{"formula": "monoclinic Ba2Sb2S5", "sg": "P21/c", "xc": "r2SCAN+D3(BJ)", "direction-averaged optical dielectric constant": 6.750, "n_∞ (orientational average)": 2.598}
{"formula": "rhombohedral TlSrSCl", "sg": "R3m", "xc": "TASK", "calculated electronic band gap [eV]": 4.23}
{"formula": "monoclinic magnesium tetraphosphide (MgP4)", "sg": "P21/c", "case": "at 5 GPa", "xc": "DFT (PBEsol)", "remark": "without LO-TO splitting", "highest Γ-point phonon frequency [cm⁻¹]": 497}
{"formula": "hexagonal Hf4AuN2S", "sg": "P-6m2", "xc": "PET-OMat-S (machine-learned potential)", "frequency of the lowest Γ-point optical mode (negative values denote imaginary frequencies) [cm⁻¹]": 57.65}